Simulation summary

Compound & Case & Functional & Remark & Result \\
\hline
(2×1) Si(100) with I on every dimer atom, one each & etch step F(g) → F (on its neighbour Si), with none of the surface's bonds parted (the first reaction of F• near the Si-Si dimer bond of (*Si)2(*SiI)SiI), 1.18 nm² cell & rev-vdW-DF2//r2SCAN+rVV10 & r2SCAN+rVV10 missed its lab check on barriers; a barrierless path may exist; a higher saddle may lie on the way; another bond may react more easily; includes the strain of a crowded layer; its electronic state is in doubt; semilocal DFT tends to lower or remove radicals' barriers; the etchant has already bound at the start; the path was followed in a higher electronic state; the saddle covers only a later part of the step; the saddle may be that of another motion & transition-state energy (relative to the separated reactants) -2.94 eV \\
MgSiO$_{3}$ in the amorphous state & reaction Mg-O + H2 → Mg-H + H-O of one molecule with one Mg-O bond, at one 1.99 Å bond picked as typical, with the attacked Mg bonded to 5 O, and the leaving O to 1 Si and 2 Mg at angles of 121° and 145° to the bond & rev-vdW-DF2 on r2SCAN+rVV10 geometries & barely checked against measurements; a learned potential made the glass; other bonds change too; probably about 0.2 eV too low, to judge by coupled cluster on molecules; the search is unsure in glasses with a metal; the attacked bond doesn't fully break; a higher saddle may lie on the way & transition-state energy (relative to the free gas and the empty glass) 2.05 eV; activation barrier (from the molecule's lowest state beside the bond) 1.75 eV \\
GeS$_{2}$ in the amorphous state & reaction S-S + CH3OH → S-OCH3 + H-S of one molecule with one S-S bond, at one 2.06 Å bond picked for a low transition state, with the attacked S bonded to 1 S and 1 Ge, and the leaving S to 1 S and 1 Ge at an angle of 93° to the bond & r2SCAN+rVV10 & barely checked against measurements; a learned potential made the glass; other bonds change too; probably about 0.2 eV too low, to judge by coupled cluster on molecules; the highest of 2 saddles; a higher saddle may lie on the way & transition-state energy (relative to the free gas and the empty glass) 2.11 eV; activation barrier (from the molecule's lowest state beside the bond) 2.34 eV \\
Ta$_{2}$O$_{5}$ in the amorphous state & reaction Ta-O + H2S → Ta-SH + H-O of one molecule with one Ta-O bond, at one 1.9 Å bond picked as typical, with the attacked Ta bonded to 6 O, and the leaving O to 2 Ta at an angle of 141° to the bond & r2SCAN+rVV10 & barely checked against measurements; a learned potential made the glass; other bonds change too; probably about 0.2 eV too low, to judge by coupled cluster on molecules; the search is unsure in glasses with a metal; the attacked bond doesn't fully break & transition-state energy (relative to the free gas and the empty glass) 2.21 eV; activation barrier (from the molecule's lowest state beside the bond) 0.54 eV \\
a-SiC:H (42 at.% H, Si$_{40}$C$_{44}$H$_{60}$) & reaction Si-H + CH3OH → Si-OCH3 + H2 of one molecule with one Si-H bond, lowest found in a search over such bonds & r2SCAN on r2SCAN+rVV10 geometries & barely checked against measurements; the glass is a bond-switching model; probably about 0.2 eV too low, to judge by coupled cluster on molecules & transition-state energy (relative to the free gas and the empty glass) 1.48 eV \\
amorphous Si$_{40}$O$_{70}$ (SiOₓ, x = 1.75) & reaction Si-O + H2 → Si-H + H-O of one molecule with one Si-O bond, at one 1.65 Å bond picked for a low transition state, with the attacked Si bonded to 2 O and 2 Si, and the leaving O to 2 Si at an angle of 146° to the bond & r2SCAN on r2SCAN+rVV10 geometries & barely checked against measurements; the glass is a bond-switching model; probably about 0.2 eV too low, to judge by coupled cluster on molecules & transition-state energy (relative to the free gas and the empty glass) 1.91 eV; activation barrier (from the molecule's lowest state beside the bond) 1.92 eV \\
a-SiOCN containing 11 at.% H (Si$_{40}$O$_{40}$N$_{18}$C$_{10}$H$_{14}$ cell) & reaction Si-N + CH3OH → Si-OCH3 + H-N of one molecule with one Si-N bond, at one 1.75 Å bond picked for a low product, with the attacked Si bonded to 2 O and 2 N, and the leaving N to 3 Si at angles of 125° and 126° to the bond & r2SCAN+rVV10 & barely checked against measurements; the glass is a bond-switching model; probably about 0.2 eV too low, to judge by coupled cluster on molecules & transition-state energy (relative to the free gas and the empty glass) 0.80 eV; activation barrier (from the molecule's lowest state beside the bond) 1.60 eV \\
amorphous phosphosilicate with a 1:8 phosphorus-to-silicon atom ratio (represented by Si$_{32}$P$_{4}$O$_{74}$) & reaction Si-O + H2S → Si-SH + H-O of one molecule with one Si-O bond, at one 1.62 Å bond picked as typical, with the attacked Si bonded to 4 O, and the leaving O to 2 Si at an angle of 148° to the bond & PBE0-D3(BJ) on r2SCAN+rVV10 geometries & barely checked against measurements; the glass is a bond-switching model; probably about 0.2 eV too low, to judge by coupled cluster on molecules & transition-state energy (relative to the free gas and the empty glass) 2.29 eV; activation barrier (from the molecule's lowest state beside the bond) 1.53 eV \\